Q: What does r²SCAN give for an extra Sn atom in hydrogenated amorphous silicon carbonitride (SiCN:H) with 21% H (charge +2, mean over cells' lowest sites) (remark: this method missed its lab check; the glass is a bond-switching model; the guest binds to a flaw of the glass in some cells)?
A: The shortest interatomic distance from Sn is 2.09 Å.